First-principles data

Compound & Symmetry & Case & Theory & μ(Mn) [μB] \\
\hline
hexagonal molybdenum phosphide (MoP) & P$\bar{6}$m2, no. 187 & substitutional manganese on the molybdenum site (Mn$_{Mo}$) & RPBE on r²SCAN geometries & 2.28 \\